Computed values

## H3O⁺-assisted cleavage of the Si–N bond of Si(NH2)2F-N(SiH3)2 (a Si3N4 model cluster) by H3PO4 in water, 3 additional explicit water molecules, 1 M preassociated etchant, associative pathway
LC-ωPBE-D3(BJ)/SMD//B3LYP-D4 results
remark: this method missed its lab check; no saddle was found, so a constrained structure stands in for it
Gibbs energy of the first transition state relative to the separated reactants (Si-O forms, 25 °C): -5.1 kJ/mol
Gibbs energy of the third transition state relative to the separated reactants (Si-O forms, 25 °C): -64.3 kJ/mol

## cation-codoped polar orthorhombic HfO2 containing Mg (6.25% of cation sites) and Mo (6.25% of cation sites), zero stress, single Hf28Mg2Mo2O64 SQS cell, homogeneous polarization switching with polar and spacer layers interchanged
PBEsol results
remark: the same calculation in r2SCAN+rVV10 missed its lab check; another path to the same state is lower; real films switch at far lower fields
intrinsic coercive field from the path's steepest slope (forward): 15.9 MV/cm
intrinsic coercive field from the path's steepest slope (backward): 11.7 MV/cm

## Mg adatom on Nb(110)
RPBE results
remark: the same calculation in r2SCAN+rVV10 missed its lab check on barriers
hopping diffusion barrier in the easiest direction: 0.080 eV

## hydroxylated α-Al2O3(0001), with 15.3 bridging OH per nm², band of the scissor of CH2 bonded to two C (mixed with the antisymmetric deformation of CH3 bonded to C; one mode per cell) at the reacting site after the step O-H* + Si(nPr)Cl3 → O-Si(nPr)Cl2* + HCl, 1.4 nm² cell
PBEsol results
remark: such values missed their lab check in r2SCAN+rVV10; the product may have lower forms
harmonic wavenumber: 1435 cm-1

## SiH3N(CH3)2 adsorbate on tetragonal MoSi2(112) (Si termination) precovered with (CH3)3CN at 2.4 nm⁻², simulation cell of 1.65 nm² in the surface plane
RPBE//rev-vdW-DF2 results
remark: the same calculation in rev-vdW-DF2 missed its lab check on clean surfaces
adsorption energy (negative if bound): 0.24 eV

## α-cristobalite SiO2(101) surface with 4.9 single silanol groups per nm², band of the O-H stretch of weakly hydrogen-bonded OH bonded to Si (the higher in wavenumber of 2 such; 2 modes per cell) at the reacting site before the step O-H* + SiH3(NiPr2) → O-SiH3* + HNiPr2, lateral cell size 1.6 nm²
r²SCAN+rVV10 results
remark: not checked against measurements
infrared intensity (per cell, field normal to the surface): 8.9 km/mol

## bare (001) surface of the monoclinic polymorph of HfO2, ordered monolayer of the thiol C11H22S (R-SH → RS* + H*, R = undec-10-enyl, H* on a surface anion), packing density 2.53 molecules/nm², 2 per supercell
optB88-vdW on rev-vdW-DF2 geometries results
remark: this kind of calculation missed its lab check; such changes were mostly too negative; the surface may rebuild to a lower form; includes a rearrangement of the surface
change in work function on coating (the step in the vacuum level, with no band bending): -0.47 eV

## cubic tungsten (Pm-3n), vacancy-mediated Os diffusion, occupying the W lattice site, associated with a missing W atom
r2SCAN results
Bader charge of Os (at the transition state): -0.90 e
magnetic moment of Os (at the transition state): 0 μB
relaxation volume (at the transition state): -7.1 Å³
shortest Os-W distance (at the transition state): 2.50 Å

## SiO2 layer on Si0.75Ge0.25(001) strained to match silicon in-plane, Si dangling bond (backed by two Si and one Ge, a centre of the Pb family) near the interface, 0.9 Å into the Si0.75Ge0.25 from interface 1, total charge 0, reaction: Si-H + NH3 → Si-NH2 + H2
RPBE + transition-state theory with a kT/h prefactor results
remark: one path at one site in one model; not checked against measurements
log10 of the zero-point-corrected forward rate per second (at 125 °C): -2.3
log10 of the zero-point-corrected forward rate per second (at 400 °C): 4.2
log10 of the zero-point-corrected reverse rate per second (at 125 °C): -2.4
log10 of the zero-point-corrected reverse rate per second (at 400 °C): 4.1

## cubic germanium (Fd-3m), Ge-site O at the (111) ISF, charge q = 0, vs. the same site in the bulk crystal
r²SCAN (VASP) results
remark: not checked against measurements
site energy (0.4 Å from the fault's middle, in hexagonal stacking): -0.135 eV
site energy (2.9 Å from the fault's middle, in hexagonal stacking): -0.023 eV
site energy (3.7 Å from the fault's middle, in cubic stacking): -0.085 eV
site energy (10.3 Å from the fault's middle, in cubic stacking): -0.001 eV

## aqueous [CuF(H2O)5]²⁺ + e⁻ = [CuF(H2O)5]⁺
PBE0-D3(BJ)/SMD//B3LYP-D4 with no outer waters and a literature proton hydration energy results
remark: the same calculation in ωB97M-V/SMD missed its lab check; the method's mean absolute error on like measurements is 0.38 V
standard reduction potential vs SHE: 3.03 V

## elementary step SiHCl3(ads) → SiCl3(ads) + H(ads) on CsCl-structured RuSi(110) terminated by both Ru and Si, at PF3 precoverage of 3.1 nm⁻², simulation cell of 0.97 nm² in the surface plane
rev-vdW-DF2 results
Si-H distance in the transition state (breaking bond): 1.59 Å
magnitude of the transition state's imaginary frequency (rigid slab): 76 cm-1
net Bader charge on the adsorbate in the transition state: 0.03 e
zero-point correction to the forward barrier: -0.04 eV

## amorphous phase of In-Ga-Zn-O with 4:2:3 cation stoichiometry, In atom (neighbours O at 2.07, 2.09, 2.14, 2.24 and 2.28 Å; nearest metal In at 3.23 Å; 2.23 Å from the defect) at an O vacancy with one H 3.5 Å away (charge 0; as H on metal; the missing O was bonded to 1 In, 1 Ga and 2 Zn; the metals nearest to the vacant site are In at 1.7 Å, In at 2.2 Å, In at 2.3 Å, Zn at 2.9 Å and Ga at 3.4 Å)
r2SCAN results
remark: a learned potential made the glass; this form is never the stable one in HSE06
net s spin on the atom (in its PAW sphere): 0.002 electrons
net p spin on the atom (in its PAW sphere): 0.005 electrons
net d spin on the atom (in its PAW sphere): 0.006 electrons

## the reaction Ru(Me-amd)2(CO)2* → Ru(Me-amd)2(CO)* + CO* on Ru(0001), Me-amd: N,N'-dimethylacetamidinate
r²SCAN+rVV10//rev-vdW-DF2 results
remark: this method puts whole depositions too far uphill
reaction energy (each species adsorbed separately): -0.25 eV

## cubic aluminum arsenide (F-43m), S_As at the Al core of the 30° Shockley partial dislocation, Burgers vector 1/6⟨112⟩, line along ⟨110⟩, glide plane (111), core structure: glide set, with its core atoms paired along the line, one defect per 16.1 Å of line
r2SCAN results
remark: this method missed its lab check in Si; includes the potential of a charged line, which depends on the cell
binding energy to the dislocation (positive if they attract, charge +1): 0.53 eV

## Hf-site Zn near the a-HfO2/a-InGaZnO4 interface, at a depth of 0.5 Å in amorphous HfO2 from interface 2, 8-fold coordinated by O
HSE06 results
remark: one site in one model
net spin moment (charge state +2): 0.00 μB
length of the Zn atom's shortest bond, to O (charge state +2): 1.955 Å
intrinsic atomic orbital (IAO) charge of the Zn atom (charge state +2): 1.52 e

## slab of GaN(0001) passivated with NH2 on ¾ of its uppermost Ga atoms and NH3 on the remaining ¼, at an added HCl coverage of 5.7 per nm², lateral cell area of 1.05 nm²
HSE06//r²SCAN+rVV10 results
remark: a rebuilt layer, which a real surface needn't reach; the polar slab has an unscreened field
shift of the vacuum level from the unmodified surface (against the potential deep in the slab): 1.30 eV

## the aqueous cleavage of the Si-Si bond of SiF3-Si(OH)3 (a cluster model of silicon) by water, 3 further explicit waters, in pure water, associative path
LC-ωPBE-D3(BJ)/SMD//B3LYP-D4 results
remark: this method missed its lab check
Gibbs energy of the reactant complex relative to the separated reactants (25 °C): 2.3 kJ/mol
Gibbs energy of the first transition state relative to the separated reactants (Si-O forms and 2 H transfers, 25 °C): 36.3 kJ/mol
Gibbs energy of the intermediate relative to the separated reactants (adduct, 25 °C): 9.9 kJ/mol
Gibbs energy of the second transition state relative to the separated reactants (Si-Si breaks and H transfer, 25 °C): 108.5 kJ/mol
Gibbs energy of the product complex relative to the separated reactants (25 °C): -110.3 kJ/mol

## gaseous As(NEt2)(OH), name: (diethylamido)(hydroxo)arsenic
ωB97M-V//ωB97X-D3(BJ) results
remark: not checked against measurements
adiabatic ionization energy: 6.10 eV

## reaction Rh(MeCp)(chd)* + O* → Rh(cyclo[C(CH2)CHCHCHCH])(chd)* + OH* on Rh(100), chd: 1,3-cyclohexadiene
harmonic transition-state theory on optB88-vdW//rev-vdW-DF2 results
remark: the same calculation in rev-vdW-DF2 missed its lab check on barriers; an adsorbate's ring lies on the surface, and has nearly left its metal
log10 of the backward rate constant in s⁻¹ (300 °C, per site at unit coverages): -19.8

## amorphous In-Ga-Zn oxide (In:Ga:Zn = 3:2:1), O atom (bonded to 3 Ga; 3.37 Å from the defect) at interstitial H (charge +1; as a hydroxyl; nearest metals Ga at 2.3 Å, Zn at 2.5 Å, Ga at 2.7 Å, In at 2.7 Å and Ga at 3.0 Å)
r2SCAN results
remark: not checked against measurements; a learned potential made the glass; without the cell's charged background, about 0.2 eV higher per unit of positive charge; with the core hole its sign may differ
initial-state O 1s binding-energy shift (relative to its element's mean in the defect-free film): 0.69 eV
initial-state O 1s binding-energy shift (relative to the same atom without the defect): 0.01 eV

## vapor-phase SiHCl insertion into a bond of PtCl2(CO)2 producing Pt(SiHCl2)Cl(CO)2
PBE0-D3(BJ)//ωB97X-D3(BJ) results
remark: the same calculation in ωB97M-V missed its lab check on transition metals' reaction enthalpies
reaction enthalpy at 298 K: -319.7 kJ/mol

## one Ta adatom on the Ti(0001) surface biaxially compressed by 3%
RPBE results
remark: not checked against measurements; the clean slab's structure differs between functionals
hopping diffusion barrier in the easiest direction: 0.055 eV

## an antiparallel bilayer of CdI2-type ZnBr2 on SnSe2 sliding from AbC AcB to AbC BaC stacking, sites lettered from the bottom, anions in capitals, strained to a common lattice
LDA results
remark: not checked against measurements
peak interlayer shear stress (out of AbC AcB stacking): 291 MPa

## chlorine substituting for oxygen in amorphous indium gallium zinc oxide (In:Ga:Zn = 3:1:1), parent site O, CN = 3: Ga (1.83 Å), In (2.07 Å), In (2.20 Å)
DD-PBE0 results
remark: a learned potential made the glass; not checked against measurements; one site in one model; one of its charges may have a lower form; includes a lasting rearrangement of the glass
transition level below conduction band (+1/-1): -1.09 eV

## hexagonal lanthanum oxide, Bi_La defect, μ_tot(q = 0) = 0 μB, μ_tot(q = -1) = 1 μB, q = 0 in a metastable atomic configuration
HSE06 + one-dimensional multiphonon theory results
remark: one charge is never the lowest (negative U); from an extrapolated curve; other routes probably dominate; such values missed their lab check badly, and real capture can be far faster
direct multiphonon capture cross-section at 300 K (electron capture at charge 0): 4e-17 cm²
direct multiphonon capture cross-section at 150 K (electron capture at charge 0): 5.3e-17 cm²
direct multiphonon capture cross-section at 450 K (electron capture at charge 0): 3.1e-17 cm²
direct multiphonon capture coefficient at 300 K (electron capture at charge 0): 4.5e-10 cm³/s
activation energy of the capture cross-section near 300 K (electron capture at charge 0): -0.01 eV

## cation-codoped polar orthorhombic ZrO2 containing Si (3.12% of cation sites) and Ti (3.12% of cation sites), no applied stress, one quasirandom Zr30SiTiO64 supercell, lowest-energy route found for polarity inversion of 32 f.u., path unconstrained
PBEsol results
remark: not checked against measurements; the polar phase is strongly distorted
switching barrier: 1.4 meV per formula unit

## a free-standing (001) film of 6 cation layers cut from monoclinic (P21/c) ZrO2, 2×1 cell, bare, doped with 1 Al for Zr and 1 F for O per 54 Å² cell, dopants in the outermost cation layer
one-shot HSE06 on r²SCAN+rVV10 orbitals and geometries results
remark: not checked against measurements; the k-mesh can miss a band edge
ionisation energy (face near the dopants): 9.20 eV
ionisation energy (far face): 8.86 eV
electron affinity (face near the dopants): 3.70 eV
electron affinity (far face): 3.35 eV
theoretical band gap (counting any surface states): 5.50 eV

## amorphous phase of In-Ga-Zn-O with 10:1:1 cation stoichiometry, Zn atom (neighbours O at 2.01, 2.02, 2.03, 2.08 and 2.44 Å; nearest metal Zn at 2.79 Å), defect-free, melt-quenched sample 6
HSE06 ΔSCF on r²SCAN geometries results
remark: not checked against measurements; a learned potential made the glass
core-level Zn 2p binding-energy shift (relative to its element's mean in the defect-free film): 0.06 eV

## bare rutile SnO2(110), surface O atom (bonded to 2 Sn, and to Mo of the adsorbate; 0.2 Å above the adsorbate-free surface's top heavy atom) beside reacted MoF6 (split into F5Mo (on O and Sn) and F (on Sn)), coverage 0.78 per nm²
r²SCAN on r²SCAN+rVV10 geometries results
remark: other products may be lower; less sure, as electrons probably drifted into a level that the hole pulls down
Bader charge of O (with the core hole, counting its charge): -0.71 e

## gaseous Co(EtCp)F, name: (ethylcyclopentadienyl)fluorocobalt
G0W0@ωB97X-D3(BJ)//ωB97X-D3(BJ) results
remark: not checked against measurements
binding energy of occupied level 13 (counted from the highest, with levels of like energy grouped): 12.7 eV
binding energy of occupied level 14 (counted from the highest, with levels of like energy grouped): 12.9 eV
binding energy of occupied level 15 (counted from the highest, with levels of like energy grouped): 13.0 eV
binding energy of occupied level 16 (counted from the highest, with levels of like energy grouped): 13.4 eV
binding energy of occupied level 17 (counted from the highest, with levels of like energy grouped): 13.5 eV
binding energy of occupied level 18 (counted from the highest, with levels of like energy grouped): 13.5 eV

## amorphous HfO2 film with TaN(001) top and bottom electrodes and 4.8 × 10¹⁴ cm⁻² of extra oxygen, Ta atom (bonded to 1 H at 1.78 Å, 2 O at 2.03 to 2.10 Å and 5 N at 2.25 to 2.44 Å; bonded to the added H; 0.5 Å outside the electrode's outer plane) at interstitial H (1.8 Å into the amorphous HfO2 from the electrode's outer plane) in a stack
r²SCAN ΔSCF results
remark: atoms' shifts narrowly missed their lab check; one small model of the interface; the stack has a lower, rebuilt form
core-level Ta 4f binding-energy shift (relative to the same atom without the defect): -0.11 eV